Computed values

V2Fe5 [P6/mmm] | r²SCAN | mass per unit volume: 7.18 g/cm³ | formation energy with respect to competing phases: 201 meV per atom | cohesive energy: 4.58 eV atom⁻¹ | electronic density of states at the Fermi level N(EF): 1.14 per eV per atom
LuBi(BO3)2 [No. 148] | r²SCAN | mass per unit volume: 6.88 g/cm³ | formation energy with respect to competing phases: 11 meV per atom | cohesive energy: 6.25 eV atom⁻¹
RbVMoCl6 [No. 156] | r²SCAN+U | mass per unit volume: 2.74 g/cm³ | formation energy with respect to competing phases: 15 meV per atom
Fe3Co4Si [No. 139] | r²SCAN | mass per unit volume: 7.97 g/cm³ | formation energy with respect to competing phases: 14 meV per atom | cohesive energy: 5.00 eV atom⁻¹ | electronic density of states at the Fermi level N(EF): 0.23 per eV per atom
Cr5Si3B [No. 193] | PBE | mass per unit volume: 5.89 g/cm³ | formation energy with respect to competing phases: 62 meV per atom | cohesive energy: 4.83 eV atom⁻¹ | electronic density of states at the Fermi level N(EF): 0.90 per eV per atom
BaNi2P4 [No. 139] | r²SCAN+rVV10 | mass per unit volume: 5.17 g/cm³ | formation energy with respect to competing phases: -19 meV per atom | cohesive energy: 4.52 eV atom⁻¹ | electronic density of states at the Fermi level N(EF): 0.36 per eV per atom
UO2Cl2 [No. 62] | r²SCAN+U | mass per unit volume: 5.23 g/cm³; vs experimental value: density 5.4 g/cm³
PbCuF4 [No. 127] | r²SCAN+rVV10 | mass per unit volume: 6.67 g/cm³ | formation energy with respect to competing phases: 12 meV per atom | cohesive energy: 4.01 eV atom⁻¹
K3Mo2Cl12 [No. 3] | r²SCAN+U+rVV10 | mass per unit volume: 2.65 g/cm³ | formation energy with respect to competing phases: 24 meV per atom
SbSCl [Pnma] | r²SCAN+rVV10 | mass per unit volume: 4.15 g/cm³ | formation energy with respect to competing phases: -12 meV per atom | cohesive energy: 3.08 eV atom⁻¹
sarcopside-type Ni3(PO4)2 [No. 14] | r²SCAN+rVV10 | mass per unit volume: 4.48 g/cm³ | formation energy with respect to competing phases: -34 meV per atom | cohesive energy: 5.36 eV atom⁻¹
Gd4Ni3 [No. 220] | PBE | mass per unit volume: 8.49 g/cm³ | formation energy with respect to competing phases: 67 meV per atom | cohesive energy: 4.43 eV atom⁻¹ | electronic density of states at the Fermi level N(EF): 0.65 per eV per atom
KBiF6 [No. 148] | PBE | mass per unit volume: 2.99 g/cm³ | formation energy with respect to competing phases: -192 meV per atom | cohesive energy: 3.51 eV atom⁻¹
ordered Cs0.5Li0.5Cl [No. 154] | r²SCAN+rVV10 | mass per unit volume: 2.79 g/cm³ | formation energy with respect to competing phases: 17 meV per atom | cohesive energy: 3.47 eV atom⁻¹
Cs3Sb2Te3 [No. 146] | r²SCAN+rVV10 | mass per unit volume: 4.51 g/cm³ | formation energy with respect to competing phases: 64 meV per atom | cohesive energy: 2.72 eV atom⁻¹
chalcostibite CuSbS2 | PBE | mass per unit volume: 4.86 g/cm³ | formation energy with respect to competing phases: -14 meV per atom | cohesive energy: 3.34 eV atom⁻¹; vs experimental value: density 5.01 g/cm³ (chalcostibite, calculated from X-ray cell)
NaNdTe2 [R-3m] | PBE | mass per unit volume: 5.17 g/cm³ | formation energy with respect to competing phases: -66 meV per atom
GdBiSe3 [R3m] | r²SCAN+rVV10 | mass per unit volume: 6.92 g/cm³ | formation energy with respect to competing phases: 54 meV per atom | cohesive energy: 4.24 eV atom⁻¹
Li3ScO3 [No. 193] | r²SCAN | mass per unit volume: 2.38 g/cm³ | cohesive energy: 4.99 eV atom⁻¹
Ba3Ta2O8 [No. 166] | r²SCAN | mass per unit volume: 6.59 g/cm³ | formation energy with respect to competing phases: 51 meV per atom | cohesive energy: 6.68 eV atom⁻¹
FeO2 [No. 141] | r²SCAN+U | mass per unit volume: 4.16 g/cm³
TlIn3S5 [No. 12] | PBE | mass per unit volume: 5.19 g/cm³ | formation energy with respect to competing phases: 0 meV per atom | cohesive energy: 3.25 eV atom⁻¹
Fe4Pt3Au [P4/mmm] | PBE | mass per unit volume: 14.63 g/cm³ | formation energy with respect to competing phases: 38 meV per atom | cohesive energy: 5.05 eV atom⁻¹ | electronic density of states at the Fermi level N(EF): 0.57 per eV per atom
Hf2SbS5Br [Pc] | PBE | mass per unit volume: 3.66 g/cm³ | formation energy with respect to competing phases: 36 meV per atom | cohesive energy: 4.74 eV atom⁻¹
V2AlB6 [No. 191] | r²SCAN | mass per unit volume: 4.52 g/cm³ | cohesive energy: 6.06 eV atom⁻¹ | electronic density of states at the Fermi level N(EF): 0.31 per eV per atom
Ca2Eu2Sb2O [I4/mmm] | r²SCAN+rVV10 | mass per unit volume: 5.78 g/cm³ | formation energy with respect to competing phases: -33 meV per atom | cohesive energy: 4.42 eV atom⁻¹ | electronic density of states at the Fermi level N(EF): 0.07 per eV per atom
Ba2MgH6 [No. 164] | r²SCAN | mass per unit volume: 3.99 g/cm³ | formation energy with respect to competing phases: -23 meV per atom | cohesive energy: 2.77 eV atom⁻¹
RbEuAu3 [No. 44] | r²SCAN | mass per unit volume: 10.23 g/cm³ | formation energy with respect to competing phases: 144 meV per atom | cohesive energy: 3.11 eV atom⁻¹ | electronic density of states at the Fermi level N(EF): 0.41 per eV per atom
Y2NiAl4Si2 [I4/mmm] | r²SCAN | mass per unit volume: 4.13 g/cm³ | cohesive energy: 4.72 eV atom⁻¹ | electronic density of states at the Fermi level N(EF): 0.33 per eV per atom
Rb2Zn3S4 [Ibam] | r²SCAN+rVV10 | mass per unit volume: 3.90 g/cm³ | formation energy with respect to competing phases: -28 meV per atom | cohesive energy: 3.27 eV atom⁻¹
AuOBr [Cmme] | r²SCAN+D4 | mass per unit volume: 6.57 g/cm³ | formation energy with respect to competing phases: 44 meV per atom
Sr2Mn2CuAs2O2 [No. 119] | r²SCAN | mass per unit volume: 5.75 g/cm³ | formation energy with respect to competing phases: -31 meV per atom | cohesive energy: 4.42 eV atom⁻¹ | electronic density of states at the Fermi level N(EF): 0.14 per eV per atom